With r²SCAN+rVV10, we obtain for the band of the rock of NH2 bonded to two Si (one mode per cell) at the reacting site after the step N-H* + MoF6 → N-MoF5* + HF on β-Si3N4(0001) with 6.0 NH2 and 6.0 NH per nm² (1.5 nm² cell) (remark: not checked against measurements; the product may have lower forms; less sure, as it couples to atoms that were held) an IR intensity per cell from the dynamic dipole normal to the surface of 1.0 km/mol.
With rev-vdW-DF2, we obtain for the NH2N/Rh(211) adsorption system a shortest interfacial N–Rh bond, adsorbate N to surface Rh of 1.93 Å, a length of the N–N bond in the adsorbed state of 1.31 Å and an internal N-H bond length of the adsorbate of 1.02 Å.